First-principles data

Ti5Ta5N8 (#194) by DFT-r2SCAN => energy of formation -1.5 eV/atom
Ba2V2Se5 (#2) by DFT-r2SCAN => energy of formation -1.6 eV/atom
VTeF (#166) by r2SCAN+rVV10 => energy of formation -1.6 eV/atom
Y2PtP2S (#6) by r2SCAN+rVV10 => energy of formation -1.5 eV/atom
Ba4CuO4 (#129) by DFT-r2SCAN => energy of formation -2.4 eV/atom
Hf2Si3Bi2 (Pmmn), no spin by r2SCAN+rVV10 => energy of formation -0.3 eV/atom
LaCrCoSi2 (P4/nmm) by DFT-PBEsol => energy of formation -0.6 eV/atom
LiMnSi2B12 (Pnma) by DFT-r2SCAN => energy of formation -0.1 eV/atom
ZnScO2 (#71) by DFT-r2SCAN => energy of formation -2.6 eV/atom
TeF6 (#62) by r2SCAN+rVV10 => energy of formation -2.2 eV/atom
Li2Ni5MnO8 (#71) by r2SCAN+U => energy of formation -1.6 eV/atom
Cu2CoSbO5 (#12) by r2SCAN+U+rVV10 => energy of formation -1.1 eV/atom